Relaxed structures from a DFT study of a free-standing (0001) film of 4 cation layers cut from hexagonal (P-3m1) La2O3; indexed on a 3.9 × 3.9 × 6.1 Å cell, 2×2 cell, with 1 × (3 O replaced by 2 N) on each face per 53 Å² cell

They can include metastable forms, forms that only their symmetry keeps from distorting, and reference structures, such as a clean host or a free molecule. Many lattices were held, and may come from another functional. Learned potentials proposed many of the starting structures, and made any amorphous part.

A film (16 La, 4 N and 18 O atoms), relaxed in r2SCAN+rVV10:
38
Lattice="7.8549 0 0 3.9274 6.8025 0 0 0 24.8" pbc="T T F"
O 1.939 1.133 7.048
O 7.852 4.495 7.021
O 3.983 4.551 7.206
La 5.973 5.695 7.747
La 3.752 2.313 7.902
La 7.992 2.341 7.893
La 9.778 5.484 7.88
N 4.095 0.072 9.105
N 9.76 3.372 9.118
O 5.976 3.248 9.233
O 7.758 0.121 9.252
La 5.879 1.119 10.76
La 1.963 1.123 10.874
La 3.934 4.547 10.854
La 7.862 4.53 10.87
O 5.89 5.647 11.439
O 3.922 2.304 11.483
O 7.866 2.27 11.52
O 9.842 5.645 11.515
O 1.978 1.139 13.285
O 3.907 4.542 13.28
O 7.899 4.537 13.317
O 5.883 1.112 13.36
La 3.937 2.273 13.93
La 7.857 2.25 13.93
La 9.836 5.671 13.942
La 5.897 5.643 14.04
O 4.09 6.774 15.546
O 7.69 6.778 15.578
N 1.982 3.333 15.682
N 5.874 3.571 15.689
La 1.971 1.284 16.906
La 3.8 4.4 16.923
La 7.996 4.404 16.895
La 5.886 1.209 17.054
O 9.818 5.717 17.6
O 7.878 2.24 17.748
O 3.905 2.236 17.779

A film (16 La, 4 N and 18 O atoms), relaxed in r2SCAN+rVV10:
38
Lattice="7.8549 0 0 3.9274 6.8025 0 0 0 24.8" pbc="T T F"
O 3.955 4.561 7.02
O 7.83 4.561 7.019
O 5.892 1.086 7.239
La 9.821 5.581 7.739
La 4.061 2.416 7.9
La 7.725 2.416 7.9
La 5.893 5.524 7.884
N 1.966 3.251 9.097
N 5.894 3.494 9.105
O 4.082 6.792 9.27
O 7.701 6.791 9.269
La 1.965 1.139 10.786
La 5.894 1.119 10.828
La 3.933 4.551 10.875
La 7.852 4.553 10.875
O 3.992 2.268 11.477
O 7.794 2.27 11.476
O 5.893 5.631 11.541
O 9.822 5.696 11.479
O 5.894 1.107 13.321
O 1.965 1.171 13.258
O 3.867 4.532 13.324
O 7.92 4.534 13.323
La 3.925 2.248 13.925
La 7.863 2.251 13.925
La 5.894 5.663 14.013
La 9.822 5.684 13.972
O 0.158 0.009 15.531
O 3.779 0.016 15.526
N 1.965 3.307 15.695
N 5.896 3.553 15.704
La 1.967 1.278 16.916
La 3.798 4.388 16.899
La 7.989 4.384 16.902
La 5.893 1.221 17.061
O 9.821 5.716 17.561
O 3.904 2.242 17.78
O 7.884 2.24 17.781
